Simulation summary

* 4H-SiC in P6$_{3}$mc, nearest-neighbor B$_{C}$–Sc$_{Si}$ pair, polytype 4H, defect charge 0, positions: C (4-fold Si coordination, 1.88-1.90 Å) and Si (4-fold C coordination, 1.88-1.89 Å): r2SCAN average Bader charge of 3 Si atoms 2.3 Å from the defect center 2.59 e, net atomic charge from Bader analysis for one C atom 2.7 Å from the center of the defect -2.62 e, average Bader charge of 2 C atoms 2.8 Å from the defect center -2.60 e, net atomic charge from Bader analysis for one C atom 2.9 Å from the center of the defect -2.70 e, average Bader charge of 2 Si atoms 3.4 Å from the defect center 2.74 e, average Bader charge of 2 C atoms 3.5 Å from the defect center (lower-valued of 2 types at that distance) -2.73 e
* α-cristobalite SiO2(101) with 4.9 single silanols per nm², Si atom (in C5H14OSbSeSi; bonded to 3 C and Se) of the adsorbed product of the step O-Sb(OEt)2* + Se(SiMe3)2 → O-Sb(OEt)(Se(SiMe3))* + SiMe3(OEt) (earlier: Sb(OEt)3 binds at O-H and loses OEt as EtOH), coverage 0.61 per nm²: r2SCAN on r2SCAN+rVV10 geometries (remark: the product may have lower forms; less sure, as electrons probably drifted into a level that the hole pulls down) Bader charge on Si in the core-hole state, including the charge of the hole 1.54 e, number of electrons gained by the adsorbate on core-hole formation from Bader analysis, which overestimates the charge transfer 0.08
* OH/H-terminated Si(100)-(2×1) (one of each per dimer, all OH on the same side of the dimer row), Si atom (in C4H12NSi; bonded to 2 H and N, and to O of the surface) of the adsorbed product of the step O-H* + SiH2(NEt2)2 → O-SiH2(NEt2)* + HNEt2, 0.85 nm⁻² coverage: r2SCAN on r2SCAN+rVV10 geometries (remark: the surface is metastable, as it has a lower form; the product may have lower forms) ground-state q$_{Bader}$(Si) 2.88 e, Bader charge on Si in the core-hole state, including the charge of the hole 2.50 e, number of electrons gained by the adsorbate on core-hole formation from Bader analysis, which overestimates the charge transfer 0.28
* H:Si$_{0.5}$Ge$_{0.5}$(100)-(2×1) with both atoms of every dimer singly H-terminated, surface Si atom (bonded to 3 Ge, and to W of the adsorbate; 0.1 Å below the adsorbate-free surface's top heavy atom) beside the adsorbed product of the step Si-H* + WF6 → Si-WF5* + HF, 0.82 nm⁻² coverage: r2SCAN on r2SCAN+rVV10 geometries (remark: one random arrangement of the alloy; the product may have lower forms) ground-state q$_{Bader}$(Si) 0.38 e
* β-Si$_{3}$N$_{4}$, nearest-neighbor Mg$_{Si}$–Si$_{N}$ pair, q = -1, N site (3 × Si, 1.73 Å): r2SCAN average Bader charge of 2 Si atoms 3.1 Å from the defect center (lower-valued of 2 types at that distance) 1.79 e, Si Bader charge averaged over 2 atoms of the type with the higher signed value among 2 types 3.1 Å from the defect center 3.09 e, average Bader charge of 2 Si atoms 3.2 Å from the defect center 3.08 e, net atomic charge from Bader analysis for one Si atom 3.3 Å from the center of the defect 3.08 e, net atomic charge from Bader analysis for one N atom 3.4 Å from the center of the defect -2.34 e, net atomic charge from Bader analysis for one N atom 3.7 Å from the center of the defect -2.32 e
* clean AlN(10$\bar{1}$0), Si atom (in C2H8NSi; bonded to 2 H and N, and to N of the surface) of reacted SiH3(NMe2) (split into C2H8NSi (on Al and N) and H (on Al)), 1.08 nm⁻² coverage: r2SCAN on r2SCAN+rVV10 geometries (remark: other products may be lower) ground-state q$_{Bader}$(Si) 2.81 e, Bader charge on Si in the core-hole state, including the charge of the hole 2.28 e, number of electrons gained by the adsorbate on core-hole formation from Bader analysis, which overestimates the charge transfer 0.45
* bare C54-TiSi2(001), Si atom (bonded to H and 3 N) of intact adsorbed SiH(NMe2)3, coverage 0.64 per nm²: r2SCAN on r2SCAN+rVV10 geometries (remark: the thin slab distorts; the surface is metastable, as it has a lower form; the hole is probably overscreened in this small cell) Bader charge on Si in the core-hole state, including the charge of the hole 2.73 e, number of electrons gained by the adsorbate on core-hole formation from Bader analysis, which overestimates the charge transfer 0.35